Computed values

clean Ru(0001) surface, reaction [CH3S]* + Ru(EtCp)2 → EtCp* + [CH3S]Ru(EtCp) (Ru(EtCp)2 = bis(ethylcyclopentadienyl)ruthenium) at a full inhibitor layer of methanethiol (bound by MeSH → CH3S* + ½ H2; 6.3 per nm²), 1.57 nm² cell, gas at 10 Pa / transition-state theory on rev-vdW-DF2//r2SCAN+rVV10 (remark: not checked against measurements; from a constrained structure, not a true saddle; with estimated vibrations) / log10[k(250 °C)/s⁻¹] for the adsorbed precursor state reacting: -28.9
the reaction dmap* → CH3N(CH3)CH2C(CH3)O* + H* on Al/Ni-terminated NiAl(110), dmap: 1-dimethylamino-2-propoxide / harmonic transition-state theory on rev-vdW-DF2 (remark: this method missed its lab check on barriers) / base-10 logarithm of the forward reaction rate constant in s⁻¹ at 200 °C: 1.7 / base-10 logarithm of the forward reaction rate constant in s⁻¹ at 300 °C: 3.6 / base-10 logarithm of the forward reaction rate constant in s⁻¹ at 400 °C: 5.0 / log10 of the backward rate constant in site⁻¹ s⁻¹ at 300 °C and unit coverages: 7.7
reaction MoCp(CO)2(NO)(g) + 11/3 O3(g) → Mo(s) + 7 CO2(g) + 5/2 H2(g) + 1/2 N2(g) / optB88-vdW//rev-vdW-DF2 (remark: this method missed its lab check, putting depositions too far uphill) / reaction energy without zero-point or thermal corrections: -28.78 eV / Gibbs free energy change at 200 °C for gaseous reactants and products each at 1 bar: -32.16 eV / Gibbs free energy change at 300 °C for gaseous reactants and products each at 1 bar: -32.80 eV / Gibbs free energy change at 400 °C for gaseous reactants and products each at 1 bar: -33.45 eV
clean Si(001)-2×1, strained by +3.0% in its plane, reaction SiHCl3(g) → SiHCl2* + Cl* (dissociative adsorption; the two halves go to the two atoms of one dimer) at whichever two nearby dimer atoms give the lowest path (bare Si and bare Si), 2.51 nm² cell / HSE06-D3(BJ)//r2SCAN+rVV10 (remark: r2SCAN+rVV10 missed its lab check on barriers; a barrierless path may exist) / ΔE‡ (from the adsorbed state): 0.09 eV / energy of the transition state above the separated reactants: -0.43 eV / energy barrier of the reverse step: 2.24 eV / energetic span of the reaction path (largest rise from any state to a later one): 0.09 eV
reaction Ti(CH3CH(CH3)O)4* + H* → Ti(CH3CH(CH3)O)3* + CH3CH(CH3)OH* on Si-terminated C49-TiSi2(021) (axes a < c < b) / harmonic transition-state theory on r2SCAN+rVV10//rev-vdW-DF2 (remark: the same calculation in rev-vdW-DF2 missed its lab check on barriers; the saddle is only one stage's, and another may be higher; a lower path, on which other bonds change too, may exist; DFT didn't follow the whole path) / log10 of the site-normalized forward rate constant in s⁻¹ at unit coverages, 200 °C: -9.8 / log10 of the site-normalized forward rate constant in s⁻¹ at unit coverages, 300 °C: -5.7 / log10 of the site-normalized forward rate constant in s⁻¹ at unit coverages, 400 °C: -2.7 / log10 of the backward rate constant in site⁻¹ s⁻¹ at 300 °C and unit coverages: 0.6
amorphous In-Zn oxide (In:Zn = 2:1), O atom (bonded to 4 In; 2.60 Å from the defect) at an O vacancy (charge +2; the missing O was bonded to 3 In and 1 Zn; nearest metals Zn at 1.9 Å, In at 2.3 Å, In at 2.6 Å, In at 2.7 Å and In at 3.2 Å) / LAK on r2SCAN geometries (remark: such values missed their lab check; a learned potential made the glass) / ¹⁷O C_Q: 4.05 MHz
HfO2(-111) (monoclinic, hydroxylated, 2.3 terminal OH nm⁻² + 2.3 bridging OH nm⁻²), F atom (bonded to Xe, and to Hf of the surface) of intact adsorbed XeF2, coverage 0.76 per nm² / r2SCAN on r2SCAN+rVV10 geometries (remark: at best metastable, as a reacted form is lower) / ground-state partial charge on F from Bader analysis: -0.66 e
InGaZnO4 in the amorphous phase, Ga atom (bonded to 5 O; 3.60 Å from the defect) at an O vacancy holding one H (charge -1; as H on metal; the missing O was bonded to 2 In and 2 Zn; nearest metals Zn at 1.6 Å, Zn at 2.2 Å, In at 2.3 Å, In at 2.6 Å and Zn at 3.1 Å) / HSE06 on r2SCAN geometries (remark: such values missed their lab check; a learned potential made the glass; it may ionize in a larger cell; metals trap two of the electrons, and in HSE06 such forms are almost never as stable as charge +1; includes a lasting rearrangement of the glass) / gallium-71 quadrupolar coupling C_Q: 14.5 MHz